First-principles data

At the HSE06//r²SCAN+rVV10 level, the reaction F(g) → F(surface) on F/AlN(10$\bar{1}$0) with 13.0 F atoms nm⁻² adsorbed on the originally clean surface (0.93 nm² surface cell) (remark: not checked against measurements; a rebuilt layer, which a real surface needn't reach; not fully relaxed) shows an integral reaction energy at this coverage, averaged from zero coverage of -4.71 eV.
At the ωB97X-D3(BJ) level, the transition state of the gas-phase ligand exchange Ir(EtCp)(chd) + AlH3 → IrH(chd) + AlH2(EtCp) (singlet path, step 1 of 2; chd: 1,3-cyclohexadiene) shows an imaginary frequency magnitude of 339 1/cm, an Ir–Al bond length (additional bond between the reactants) of 3.04 angstrom, an Ir-Al Mayer bond order (extra bond between the reactants) of 0.16 and a Hirshfeld charge of the first reactant fragment of 0.27 e.
At the r²SCAN ΔSCF on r²SCAN+rVV10 geometries level, an F atom (bonded to P; accepting 2 H bonds from O; one of 4 alike) of intact adsorbed PF5 on hydroxylated α-Al$_2$O$_3$(0001) termination with 15.3 μ-OH/nm² (surface coverage 0.73 nm⁻²) (remark: its lab check passed, but had no case like this; at best metastable, as a reacted form is lower; a bond of the surface opens) shows a F 1s BE (vs. E$_{vac}$ of the adsorbate-free surface, one-point calibration to experiment) of 690.89 eV.
At the scalar-relativistic r²SCAN level, a pair of neutral Pd and Cs atoms in vacuum (lowest-energy state found, with respect to the isolated atoms) (remark: not checked against measurements) shows an interatomic potential at 1.4 Å of 43.69 eV, an interatomic potential at 1.5 Å of 27.24 eV, an interatomic potential at 1.6 Å of 16.56 eV, an interatomic potential at 1.8 Å of 5.073 eV, an interatomic potential at 2 Å of 0.393 eV and an interatomic potential at 2.2 Å of -1.333 eV.